Simulation summary

As segregated to the Σ3(110) twist grain boundary of bcc Mo, substituting on the most open Mo site, one solute atom per 0.84 nm² / r²SCAN (remark: this method missed its lab check) / segregation energy from a substitutional site in bulk Mo (negative if bound) -0.07 eV